| Formula | Symmetry | Case | Method | Remark | Result |
|---|---|---|---|---|---|
| D022 niobium trialuminide | - | - | PW91 | - | density of electronic states g(E) within roughly 0.2 eV on either side of the Fermi level 0.136 states/eV per atom |
| PdPt$_3$Fe$_4$ | No. 65 | +0.5% biaxial strain in the (010) plane | PBE | - | density of electronic states g(E) within roughly 0.2 eV on either side of the Fermi level 0.669 states/eV per atom; electron spin polarization in an energy window around E$_F$ -46.21 %; maximum spin magnetic moment on a single atom 2.954 μ_B; strain energy 0.758 meV/atom; average in-plane stress (tensile positive) 1.980 GPa |
| Mo2CoNi2 | I4mm | - | PBEsol | doubtful | density of electronic states g(E) within roughly 0.2 eV on either side of the Fermi level 1.056 states/eV per atom |
| Sn$_2$InCsO$_6$ | No. 123 | - | r2SCAN | doubtful | density of electronic states g(E) within roughly 0.2 eV on either side of the Fermi level 0.025 states/eV per atom |
| ordered CuIn$_{0.5}$Al$_{1.5}$ | No. 42 | - | optB88-vdW | - | density of electronic states g(E) within roughly 0.2 eV on either side of the Fermi level 0.349 states/eV per atom |
| ReHfS$_2$Se$_2$ | No. 187 | - | r2SCAN | - | density of electronic states g(E) within roughly 0.2 eV on either side of the Fermi level 0.384 states/eV per atom |
| Sc$_4$O$_3$Se$_3$ | No. 10 | on the lattice of Sc4O3S3 | PBE | - | density of electronic states g(E) within roughly 0.2 eV on either side of the Fermi level 0.248 states/eV per atom |
| GaCuOTe | No. 156 | at 3 GPa | PBE+U | - | density of electronic states g(E) within roughly 0.2 eV on either side of the Fermi level 0.426 states/eV per atom; avg. Fermi velocity v$_F$ 4.840 10⁵ m/s |